First-principles data

r2SCAN meta-GGA run on NaLaOSe (R3m, no. 160) (remark: doubtful: it includes the strain energy of another functional's geometry) finished: formation energy = -2.39 eV per atom